When α-cristobalite SiO2 [P41212] is calculated with non-SCC DFTB (tight binding), the total energy with respect to the Ima2 structure is 0.500 meV per atom. We ran GW (G₀W₀@PBE) on ordered Si0.5Ge0.5 [#166] and found that its calculated minimum direct band gap is 1.542 eV.